Compound & Case & Method & Remark & Result \\
\hline
hydroxylated ZrO$_2$($\bar{1}$11) in the monoclinic phase, with 4.5 bridging OH/nm² & reaction O-H* + SiMe3(NMe2) → O-SiMe3* + HNMe2 (SiMe3(NMe2) = (dimethylamino)trimethylsilane), 1.33 nm² supercell, gas pressure 10 Pa & transition-state theory on ωB97M-V//r²SCAN+rVV10 & r2SCAN+rVV10 missed its lab check on sticking probabilities; includes a rearrangement of the surface & Arrhenius E$_a$ of the reaction from the adsorbed state at 250 °C 0.91 eV; log10 of the surface reaction rate constant relative to the adsorbed state, k in s⁻¹, T = 250 °C 3.4 \\
bare C54-TiSi$_2$(001) slab & reaction AcOH → OAc* + H* (by O-H scission, with further changes of bonds; AcOH = acetic acid), 1.57 nm² supercell, gas pressure 10 Pa & transition-state theory on optB88-vdW//r²SCAN+rVV10 & r2SCAN+rVV10 missed its lab check on sticking probabilities; includes a rearrangement of the surface; its electronic state is in doubt; other bonds change too; the slab has a lower form & Arrhenius E$_a$ of the reaction from the adsorbed state at 250 °C 0.69 eV; log10 of the surface reaction rate constant relative to the adsorbed state, k in s⁻¹, T = 250 °C 6.4 \\
bare W(110) surface & reaction MoCp2H2 → MoH(C5H5)2* + H* (MoCp2H2 = bis(cyclopentadienyl)dihydridomolybdenum) at a full inhibitor layer of butanethiol (bound by BuSH → C4H9* + S* + ½ H2; 2.7 per nm²), 1.48 nm² supercell, gas pressure 10 Pa & transition-state theory on optB88-vdW//r²SCAN+rVV10 & not checked against measurements; a spectator ligand has slipped on or left its metal; an unconfirmed saddle; the inhibitors move aside, over an unknown barrier; the top may be a constrained point on the way into the layer; with estimated vibrations & Arrhenius E$_a$ of the reaction from the adsorbed state at 250 °C 0.47 eV; log10 of the surface reaction rate constant relative to the adsorbed state, k in s⁻¹, T = 250 °C 7.7; log k$_b$ (base 10, backward reaction, s⁻¹) at 250 °C 7.3; log10 γ (γ = reaction probability per collision) at 250 °C -2.4 \\
a-Si$_3$N$_4$ (F: 4.3 nm⁻², NH: 4.3 nm⁻²) & reaction N-H* + HfCl4 → N-HfCl3* + HCl, 1.16 nm² supercell, gas pressure 10 Pa & transition-state theory on ωB97M-V//r²SCAN+rVV10 & r2SCAN+rVV10 missed its lab check on sticking probabilities; its edge-sharing tetrahedra may be unusually reactive; one patch of a glass that a learned potential made; the slab has a lower form; with estimated vibrations & Arrhenius E$_a$ of the reaction from the adsorbed state at 250 °C 1.22 eV; log10 of the surface reaction rate constant relative to the adsorbed state, k in s⁻¹, T = 250 °C 1.4; log k$_b$ (base 10, backward reaction, s⁻¹) at 250 °C 9.5; log10 γ (γ = reaction probability per collision) at 250 °C -6.2 \\
a-SiO$_2$ (4.1 OH/nm²) & reaction O-H* + MoO2Cl2 → O-MoO2Cl* + HCl at a full inhibitor layer of butyl(dimethylamino)dimethylsilane (bound by SiMe2(nBu)(NMe2) + H* → SiC6H15* + C2H7N; 2.1 per nm²), 1.45 nm² supercell, gas pressure 10 Pa & transition-state theory on rev-vdW-DF2//r²SCAN+rVV10 & not checked against measurements; one patch of a glass that a learned potential made; the slab has a lower form; with estimated vibrations & Arrhenius E$_a$ of the reaction from the adsorbed state at 400 °C 0.90 eV; log10 of the surface reaction rate constant relative to the adsorbed state, k in s⁻¹, T = 400 °C 5.6; log k$_b$ (base 10, backward reaction, s⁻¹) at 400 °C 10.5; log10 γ (γ = reaction probability per collision) at 400 °C -8.5 \\
a-InGaZnO$_4$ (6.9 OH/nm²) & reaction [C4H9S]* + MoO2Cl2 → Cl* + [C4H9S]MoO2Cl at a full inhibitor layer of butanethiol (bound by BuSH + OH* → C4H9S* + H2O; 5.2 per nm²), less one molecule per cell,, 1.16 nm² supercell, gas pressure 10 Pa & transition-state theory on HSE06-D3(BJ)//r²SCAN+rVV10 & not checked against measurements; an unconfirmed saddle; one patch of a glass that a learned potential made; the slab has a lower form; with estimated vibrations & Arrhenius E$_a$ of the reaction from the adsorbed state at 400 °C 0.28 eV; log10 of the surface reaction rate constant relative to the adsorbed state, k in s⁻¹, T = 400 °C 11.1; log k$_b$ (base 10, backward reaction, s⁻¹) at 400 °C 10.7; log10 γ (γ = reaction probability per collision) at 400 °C -1.0 \\
clean TiN(100) surface & reaction RuCp2 → C10H9Ru* + H* (by C-H scission, with the H going to the surface's N; RuCp2 = bis(cyclopentadienyl)ruthenium) at a full inhibitor layer of acetic acid (bound by AcOH → C2H3O2* + ½ H2; 5.6 per nm²), 1.78 nm² supercell, gas pressure 10 Pa & transition-state theory on rev-vdW-DF2//r²SCAN+rVV10 & not checked against measurements; a higher saddle may lie on the way; with estimated vibrations & Arrhenius E$_a$ of the reaction from the adsorbed state at 250 °C 3.43 eV; log10 of the surface reaction rate constant relative to the adsorbed state, k in s⁻¹, T = 250 °C -20.3; log10 of the forward turnover frequency in s⁻¹ at 250 °C, neglecting the reverse reaction -29.6 \\
bare Cu(111) surface & reaction Hf(NMe2)4 → C8H23HfN4* + H* (by C-H scission; Hf(NMe2)4 = tetrakis(dimethylamido)hafnium) at a full inhibitor layer of methanethiol (bound by MeSH → CH3S* + ½ H2; 6.1 per nm²), 1.48 nm² supercell, gas pressure 10 Pa & transition-state theory on optB88-vdW//r²SCAN+rVV10 & not checked against measurements; an unconfirmed saddle; the inhibitors move aside, over an unknown barrier; with estimated vibrations & Arrhenius E$_a$ of the reaction from the adsorbed state at 250 °C 1.90 eV; log10 of the surface reaction rate constant relative to the adsorbed state, k in s⁻¹, T = 250 °C -8.4; log10 γ (γ = reaction probability per collision) at 250 °C -20.1 \\
a-HfO$_2$ (6.7 OH/nm²) & reaction [C4H9S]* + MoCl5 → Cl* + [C4H9S]MoCl4 at a full inhibitor layer of butanethiol (bound by BuSH + OH* → C4H9S* + H2O; 3.3 per nm²), 1.19 nm² supercell, gas pressure 10 Pa & transition-state theory on optB88-vdW//r²SCAN+rVV10 & not checked against measurements; an unconfirmed saddle; one patch of a glass that a learned potential made; with estimated vibrations & Arrhenius E$_a$ of the reaction from the adsorbed state at 400 °C 0.49 eV; log10 of the surface reaction rate constant relative to the adsorbed state, k in s⁻¹, T = 400 °C 9.6; log10 γ (γ = reaction probability per collision) at 400 °C 0.0 \\
bare Ru(0001) surface & reaction Ru(EtCp)2 → C14H17Ru* + H* (by C-H scission; Ru(EtCp)2 = bis(ethylcyclopentadienyl)ruthenium) at a full inhibitor layer of bis(dimethylamino)dimethylsilane (bound by SiMe2(NMe2)2 → SiC6H17N2* + ½ H2; 1.9 per nm²), 1.57 nm² supercell, gas pressure 10 Pa & transition-state theory on r²SCAN+rVV10 & not checked against measurements; an unconfirmed saddle; the inhibitors move aside, over an unknown barrier; with estimated vibrations & Arrhenius E$_a$ of the reaction from the adsorbed state at 250 °C 0.63 eV; log10(ν / s⁻¹) of the reaction out of the adsorbed state at 250 °C 12.8; log10 of the surface reaction rate constant relative to the adsorbed state, k in s⁻¹, T = 250 °C 6.8; log k$_b$ (base 10, backward reaction, s⁻¹) at 250 °C 7.8; log10 γ (γ = reaction probability per collision) at 250 °C -5.0 \\
amorphous Al2O3 with 7.2 OH per nm² & reaction [C6H4N3]* + MoCl5 → Cl* + [C6H4N3]MoCl4 at a full inhibitor layer of benzotriazole (bound by benzotriazole + OH* → C6H4N3* + H2O; 3.6 per nm²), 1.11 nm² cell, gas at 10 Pa & transition-state theory on HSE06-D3(BJ)//r²SCAN+rVV10 & not checked against measurements; from a constrained structure, not a true saddle; one patch of a glass that a learned potential made; the slab has a lower form; with estimated vibrations & Arrhenius E$_a$ of the reaction from the adsorbed state at 400 °C 2.56 eV; log10 of the surface reaction rate constant relative to the adsorbed state, k in s⁻¹, T = 400 °C -8.8; log10 γ (γ = reaction probability per collision) at 400 °C -20.3 \\
bare Mo(110) surface & reaction Mo(NtBu)2(NMe2)2 → Mo(NtBu)2(NMe2)* + NMe2* (Mo(NtBu)2(NMe2)2 = bis(tert-butylimido)bis(dimethylamido)molybdenum) at a full inhibitor layer of pyridine (bound by pyridine → C5H4N* + ½ H2; 4.6 per nm²), less one molecule per cell,, 1.54 nm² supercell, gas pressure 10 Pa & transition-state theory on optB88-vdW//r²SCAN+rVV10 & not checked against measurements; from a constrained structure, not a true saddle; its electronic state is in doubt; the top may be a constrained point on the way into the layer; with estimated vibrations & Arrhenius E$_a$ of the reaction from the adsorbed state at 250 °C 2.26 eV; log10 of the surface reaction rate constant relative to the adsorbed state, k in s⁻¹, T = 250 °C -12.2 \\